{"compound": "gaseous Nb(NtBu)F2", "system": "name: (tert-butylimido)difluoroniobium", "method": "binary-encounter-Bethe (BEB) theory on G0W0 levels//ωB97X-D3(BJ)", "remark": "not checked against measurements", "electron-impact total ionization cross section (TICS) at 70 eV [Å²]": 20.4, "electron-impact total ionization cross section (TICS) at 100 eV [Å²]": 20.3, "electron-impact total ionization cross section (TICS) at 200 eV [Å²]": 16.7, "electron-impact total ionization cross section (TICS) at 500 eV [Å²]": 10.1, "electron-impact total ionization cross section (TICS) at 1000 eV [Å²]": 6.18}
{"compound": "gaseous GaH(OMe)", "system": "name: hydrido(methoxo)gallium", "method": "binary-encounter-Bethe (BEB) theory on G0W0 levels//ωB97X-D3(BJ)", "remark": "not checked against measurements", "electron-impact total ionization cross section (TICS) at 70 eV [Å²]": 8.63, "electron-impact total ionization cross section (TICS) at 100 eV [Å²]": 8.53, "electron-impact total ionization cross section (TICS) at 200 eV [Å²]": 7.08, "electron-impact total ionization cross section (TICS) at 500 eV [Å²]": 4.44, "electron-impact total ionization cross section (TICS) at 1000 eV [Å²]": 2.81}
{"compound": "gaseous Zn(OH)(acac)", "system": "name: (acetylacetonato)(hydroxo)zinc", "method": "binary-encounter-Bethe (BEB) theory on G0W0 levels//ωB97X-D3(BJ)", "remark": "not checked against measurements", "electron-impact total ionization cross section (TICS) at 70 eV [Å²]": 18.9, "electron-impact total ionization cross section (TICS) at 100 eV [Å²]": 19.3, "electron-impact total ionization cross section (TICS) at 200 eV [Å²]": 16.7, "electron-impact total ionization cross section (TICS) at 500 eV [Å²]": 10.6, "electron-impact total ionization cross section (TICS) at 1000 eV [Å²]": 6.70}
{"compound": "gaseous Pt(OH)(hfac)", "system": "name: (hexafluoroacetylacetonato)(hydroxo)platinum", "method": "binary-encounter-Bethe (BEB) theory on Hartree-Fock orbitals with an ωB97M-V threshold", "remark": "not checked against measurements", "electron-impact total ionization cross section (TICS) at 70 eV [Å²]": 20.4, "electron-impact total ionization cross section (TICS) at 100 eV [Å²]": 21.6, "electron-impact total ionization cross section (TICS) at 200 eV [Å²]": 19.5, "electron-impact total ionization cross section (TICS) at 500 eV [Å²]": 12.7, "electron-impact total ionization cross section (TICS) at 1000 eV [Å²]": 8.01}